DFT results

Calculations on orthorhombic YRhCuAu in Pmmm with r2SCAN meta-GGA yield an absolute value of the nuclear quadrupole coupling constant of copper of 16.2 MHz and a frequency of the uppermost Cu NQR line of 8.14 MHz.
With r2SCAN+rVV10, we obtain for triclinic C14H9CuN6S in P-1 a splitting of the top two valence bands of 0.30 eV.